Computed values

With CCSD(T)//PBE0-D3(BJ), we obtain for the gas-phase reaction SiMe3(NMe2) + NH3 → SiMe3(NH2) + HNMe2 (remark: not checked against measurements; the barrier from the reactants' complex may be much higher) a single-step enthalpy barrier at 298 K from separated reactants of 133.3 kJ/mol.